Crystal, Symmetry, Case, Theory, Remark, Result
wurtzite GaN, "P63mc, #186", "pair made of a missing Ga atom and a Zn substitutional on Ga, total magnetization (μB): 0 for q = 0, 1 for q = -1, metastable minimum for q = -1", DD-r2SCAN, the same atoms are lower as another defect, offset ΔQ of the potential energy curve minima for charge states 0 and -1 2.15 amu^½ Å; largest atomic displacement between the 0 and -1 charge states 0.11 Å
wurtzite AlN, "P63mc, #186", "Re substitutional on Al, spin state with total moment 1 μB for defect charge +3 and 2 μB for defect charge +2", HSE06, -, offset ΔQ of the potential energy curve minima for charge states +3 and +2 1.26 amu^½ Å; largest atomic displacement between the +3 and +2 charge states 0.08 Å
alpha-Al2O3, "R-3c, #167", "Si substitutional on Al, total magnetization (μB): 1 for q = 0, 0 for q = -1, metastable minimum for q = 0", HSE06, it has rearranged away from the named sites; one charge is never the lowest (negative U), offset ΔQ of the potential energy curve minima for charge states 0 and -1 1.85 amu^½ Å; largest atomic displacement between the 0 and -1 charge states 0.17 Å